ordered Mg₀.₂₅Cd₀.₂₅Zn₀.₅O in Amm2 / GGA-PBEsol / hole mass (harmonic mean over directions): 0.476 m_e / shear modulus (Hill average): 26.55 GPa / Young's modulus (Hill average): 73.91 GPa
MgCr2O4 in I41/amd, Zn substituting for Mg, 1 in 4 / PBEsol+U / net spin moment of the cell: 0.000 μB / largest spin moment on one atom: 2.752 μB
Bi₃SbTe₆ in Pm / LDA (remark: doubtful: it includes the strain energy of another functional's geometry) / energy of formation: -0.16 eV per atom
Y₃ScSi₆N₈O₆ in Cm / GGA-PBEsol / mean electron mass: 0.98 electron masses
Na3As-type Rb₃Sb, (0001)-oriented surface, 16.7 Å thick film / GGA-PBEsol / electron affinity: 1.89 eV [measured: Rb3Sb (cubic): electron affinity = 1.2 eV (p-type photocathode)]
WSSe in Cm / r2SCAN+rVV10 (remark: doubtful: it includes the strain energy of another functional's geometry) / energy of formation: -0.79 eV per atom
YLuF₆ (yttrium lutetium fluoride) in P2/m / GGA-PBE / computed widest gap near the Fermi level: 7.124 eV / computed gap between filled and empty levels: 7.124 eV
MoSeTe in Pmn2₁, As(Te) center (site 1 of 2), with 25% arsenic / r2SCAN+D3(BJ) / density of states within about 0.4 eV of the Fermi level: 0.318 states/eV per atom
ordered Sn₀.₂₅Ge₀.₇₅ in P3m1, V(Ge)× center (next to 4 Ge), 36-site supercell, μ_Ge at the Ge-rich limit / r²SCAN (remark: doubtful: it includes the strain energy of another functional's geometry) / defect formation energy: 1.10 eV
Na3LiNb4O12 in C2 / r²SCAN / volume: 13.5 Å³ per atom
SnZnSe₂ (tin zinc selenide) in R3m, sheet, 3-layer stack / PBE+D3(BJ) (remark: doubtful) / ionization potential: 6.12 eV
ordered Ge₀.₁₂₅Si₀.₈₇₅ in R3m, Geᵢ× center, supercell of 32 atoms / GGA-PBEsol / largest shift of a host atom: 1.448 Å
FeCu intermetallic in P4/mmm / EAM (force field) / shear modulus (Hill average): 33.96 GPa / Young's modulus (Hill average): 93.25 GPa / elastic constant C11: 211.6 GPa / elastic constant C12: 44.53 GPa / elastic constant C13: 110.7 GPa / elastic constant C33: 145.8 GPa
InAl₃N₃P in Cm, V(N)× center (site 2 of 3), supercell of 24 atoms / PBE+D3 / density of states within about 0.4 eV of the Fermi level: 0.143 states/eV per atom
L10 IrV, (110)-oriented surface, 5.8 Å thick film / GGA-PBE / density of states within about 0.2 eV of the Fermi level: 1.239 states/eV per atom
chalcopyrite AgGaTe₂ / r²SCAN / computed band gap: 0.74 eV [measured: band gap = 1.32 eV (chalcopyrite, direct)]